PdCu3 in I4/mmm, (100) surface, 7.4 Å film by HISS+SOC => computed bandgap energy 0.00 eV; vs expt.: bulk PdCu3 (Fm-3m): band gap = 0 eV (a metal, no gap)